compound & case & method & remark & result \\
\hline
(101) surface of α-cristobalite SiO$_2$ with a single-silanol density of 4.9 nm⁻² & Si atom (in C4H13N2Si; bonded to H and 2 N, and to O of the surface) of the adsorbed product of the step O-H* + SiH(NMe2)3 → O-SiH(NMe2)2* + HNMe2, surface coverage 0.61 nm⁻² & HSE06 ΔSCF on r2SCAN+rVV10 geometries & not checked against measurements; the product may have lower forms & core-level Si 2p3/2 binding-energy shift (relative to Si bonded to H and 3 N in gaseous SiH(NMe2)3) 1.14 eV \\
a-InGaZnO$_4$ at a low density of 5.53 g/cm³ & In atom (bonded to 4 O; to 5 O without the defect; 2.33 Å from the defect) at an O vacancy holding one H (charge +1; as H on metal; the missing O was bonded to 1 In, 1 Ga and 2 Zn; nearest metals Ga at 1.9 Å, Zn at 2.0 Å, In at 2.3 Å, Zn at 2.6 Å and Ga at 3.5 Å) & HSE06 on r2SCAN geometries & such values missed their lab check, which had only other elements; a learned potential made the glass & nuclear quadrupole interaction constant C_Q(¹¹⁵In) -197 MHz \\
adsorbed SiH$_3$OC(CH$_3$)(CHC(CH$_3$)(O)) on Ru(10-11) & - & detailed balance with unit sticking on optB88-vdW//rev-vdW-DF2 & the same calculation in rev-vdW-DF2 missed its lab check on binding energies; a lower, chelated state may have been missed; some starts fell apart, so it may be short-lived & common logarithm of the desorption rate coefficient k$_{des}$ in s⁻¹ at 200 °C 5.1; common logarithm of the desorption rate coefficient k$_{des}$ in s⁻¹ at 300 °C 7.3; common logarithm of the desorption rate coefficient k$_{des}$ in s⁻¹ at 400 °C 8.7 \\
CCHC(O)CCHC* on Mo(110) & - & rev-vdW-DF2 & - & net Bader charge of the adsorbate -2.75 e; adsorption-induced work function shift Δφ for a surface area of 1.12 nm² per adsorbate -0.05 eV; ω$_{max}$ of the adsorbate (harmonic) 3045 cm-1 \\